DFT results

compound & symmetry & functional & magnetization M [μB/atom] \\
\hline
tetragonal PdTe (palladium monotelluride) & No. 129 & r2SCAN & 0.00 \\